We ran HSE06 on a Si dangling bond (backed by three O) with added H near the interface of SiO2 on Si(001) under 1.5% biaxial tension (3.6 Å into the amorphous SiO2 from interface 2) (remark: one site in one model; a lower structure may be missing; this method missed its lab check) and found that its hydrogen binding energy relative to the interstitial 5.2 Å inside amorphous SiO₂, with the Fermi level at the silicon valence band maximum (positive if bound) is 2.49 eV, its H binding energy (positive if bound) relative to interstitial H 5.2 Å into amorphous SiO₂, Fermi level at mid-gap of Si is 2.93 eV and its H binding energy (positive if bound) relative to interstitial H 5.2 Å into amorphous SiO₂, Fermi level at the CBM of Si is 3.36 eV.